Calculated properties

cubic Mg27Te23S4 (space group No. 216) was studied in r²SCAN+rVV10, where its shear modulus G equals 14 GPa and its elastic modulus (E) equals 37 GPa.

Within hybrid DFT (HSE06), triclinic (NH4)6Tl3Mg8RuF27 (space group No. 1) is found to have a volume of 9.0 Å^3/atom.

NaDyCu6O8 (space group Pm-3) was studied in r²SCANh, where its volume equals 10.5 Å^3/atom.

orthorhombic KPtBi (space group No. 63) was studied in r²SCAN+rVV10, where its crystal density equals 8.17 g/cm3, its decomposition energy (negative if stable) equals 47 meV per atom, its cohesion energy equals 3.54 eV per atom and its electronic density of states at the Fermi level N(E_F) equals 0.30 per eV per atom.

Within DFT (r2SCAN), orthorhombic LiPt3 (space group No. 65) is found to have an elongation ratio of the Wulff shape of 1, a flatness of the Wulff polyhedron of 1.01, an average surface energy γ_avg of the Wulff particle of 1.74 J m⁻², a formation energy of a 5 nm nanoparticle of -0.270 eV per atom and a sphericity of the equilibrium crystal shape of 0.93.

Within DFT (r2SCAN), orthorhombic Ca2ZrO4 (space group No. 26) is found to have a formation enthalpy of -3.44 eV per atom.

Within DFT (r2SCAN), orthorhombic FeSiN2 (space group No. 33) is found to have a maximum local magnetic moment of 3.09 Bohr magnetons, a magnetization of 0.00 T and a magnetic energy difference ΔE = E_other − E_FM (lowest-energy other order) of -73 meV per magnetic atom.

hexagonal Mo3Fe3SiP2 (space group No. 189) was studied in DFT (r2SCAN), where its shear modulus G equals 94 GPa and its elastic modulus (E) equals 248 GPa.

Pd3Pb2Te2 (space group Pmmn) was studied in r²SCAN+rVV10, where its formation enthalpy equals -0.40 eV per atom.

rhombohedral BaAgAl4Si2 (space group No. 166) was studied in DFT (r2SCAN), where its magnetization M equals 0.00 μB/atom.

triclinic Zn16ReP7N24 (space group No. 1) was studied in r²SCANh, where its formation enthalpy equals -0.45 eV per atom.

rhombohedral Pt4Cu3Au12 (space group No. 146) was studied in DFT (r2SCAN), where its crystal density equals 18.01 g/cm3, its decomposition energy (negative if stable) equals 51 meV per atom, its cohesion energy equals 3.98 eV per atom and its electronic density of states at the Fermi level N(E_F) equals 0.30 per eV per atom.

La3CuSiSe7 (space group P63) was studied in r²SCAN+rVV10, where its bulk modulus equals 59 GPa.

monoclinic Rh2SnAs (space group No. 4) was studied in r²SCAN+rVV10, where its bulk modulus equals 79 GPa.

Within hybrid DFT (HSE06), monoclinic ThAl4C4 (space group No. 10) is found to have a theoretical minimum direct band gap of 0.72 eV and a bandgap calculated with spin–orbit coupling (SOC) of 0.67 eV.

Within DFT (r2SCAN), tetragonal GaTaO4 (space group No. 109) is found to have a crystal density of 8.00 g/cm3, a decomposition energy (negative if stable) of 39 meV per atom and a cohesion energy of 6.30 eV per atom.